DFT results

Q: What does DD-PBE0 on r2SCAN geometries give for an extra Fe atom in fluorosilicate glass (SiOF) with 7% F (charge +2, Fermi level at mid-gap, mean over cells' lowest sites) (remark: not checked against measurements; the glass is a bond-switching model)?
A: The solution energy referenced to the isolated Fe atom is -2.01 eV.

Task: estimate the DFT-HSE06 result for N_i near the SiO2/Si3N4 interface (1.1 Å into the amorphous SiO2 from interface 2, bonded to 1 N + 1 Si at charge +1, bonded to 3 Si at charge -3, Fermi level at the VBM of amorphous Si3N4, against N2 molecules) (remark: one site in one model; includes a wider rearrangement of the stack; the defect moves or rebonds away from this site; not converged with the cell's size; not checked against measurements).
Answer: defect formation energy in charge state -2 7.41 eV

Task: estimate the DFT-r2SCAN result for the boron–vacancy pair (V_C–B_C) in C (Fd-3m) (total magnetic moment 2 μB for q = -1 and 1 μB for q = -2) (remark: the pair isn't bound at some charges; such energies were too low in their lab check).
Answer: E_em^vert (e⁻ capture, initial q = -1) 0.44 eV, vertical absorption energy for exciting an electron from the defect at charge -2 to the conduction band 0.76 eV, E_em^vert (h⁺ capture, initial q = -2) 3.60 eV and vertical photoionization energy for hole emission from charge state -1 3.92 eV

Task: estimate the B3LYP-D4/C-PCM result for the second transition-state structure of F⁻-induced Si-N bond rupture in aqueous Si(OH)3-NHSiH3 (Si₃N₄ cluster) (2 further explicit waters, etchant at 1 mol/L, associative path; at this point: H transfer).
Answer: distance between the central Si and the leaving N 1.919 Å and imaginary frequency magnitude 960 1/cm

Task: estimate the ωB97X-D3(BJ) result for the protonolysis reaction Mo(CH2CHCH2)4(g) + CH3OH(g) → Mo(CH2CHCH2)3(CH3O)(g) + CH3CHCH2(g).
Answer: Δ‡S at 298 K and 1 bar (singlet PES, referenced to separated reactants) -158.8 J/(mol K) and ZPE(TS) − ΣZPE(isolated reactants) for the singlet path -9.0 kJ mol⁻¹

Q: What does rev-vdW-DF2//r2SCAN+rVV10 give for HCOOH adsorbed on NH2/NH3-terminated GaN(0001), 3 NH2 and 1 NH3 per 4 top Ga atoms (coverage 0.95 per nm², reacted: split into CHO2 (unbound) and H (on N), 1 O-H bond opened) (remark: not checked against measurements; the slab has an unscreened polarization field; other products may be lower)?
A: The reactive adsorption energy E_ads vs. gas-phase adsorbate (more negative = stronger binding) is -0.78 eV.

Q: What does DFT-r2SCAN give for O at the Mo(110)/N-terminated wurtzite AlN(000-1) coincidence interface (optimal segregation site, A = 0.84 nm² per solute, coincidence lattice of 6:5 surface meshes, azimuthal rotation 19.5°, AlN strained by 1.4% and -0.6%) (remark: an idealized interface, with no sites tried inside the AlN; a lower, rearranged form isn't counted)?
A: The V_Vor(O solute) is 13.0 Å³.

Q: What does harmonic transition-state theory on r2SCAN+rVV10//rev-vdW-DF2 give for the reaction BHN(C(CH3)(NCH3))(CH3)* → Me-amd* + BH* on Co(0001) (Me-amd: N,N'-dimethylacetamidinate) (remark: the same calculation in rev-vdW-DF2 missed its lab check on barriers)?
A: The base-10 logarithm of the forward reaction rate constant in s⁻¹ at 200 °C is 6.3, the base-10 logarithm of the forward reaction rate constant in s⁻¹ at 300 °C is 7.6, the base-10 logarithm of the forward reaction rate constant in s⁻¹ at 400 °C is 8.6 and the base-10 logarithm of the per-site reverse rate constant in s⁻¹ at 300 °C and unit coverages is 9.7.